Simulation summary

[TASK] an O vacancy with added N near the interface of amorphous SiO2 on β-Ga2O3(-201), 1.0 Å into the β-Ga2O3 from interface 1 (remark: one site in one model; a metastable level in HSE06; the passivant doesn't stay bonded at the defect; the defect moves or rebonds away from this site; includes a wider rearrangement of the stack; the same calculation in HSE06 missed its lab check): (+4/+3) defect level above EV of β-Ga2O3 = 1.31 eV
[TASK] oxygen vacancy close to the interface between amorphous Al2O3 and (-201) β-Ga2O3, site in the amorphous Al2O3 film, 5.0 Å off interface 1, CN = 3 (Al) (remark: one site in one model; a metastable level in HSE06; the same calculation in HSE06 missed its lab check): (+1/0) defect level above EV of β-Ga2O3 = 3.71 eV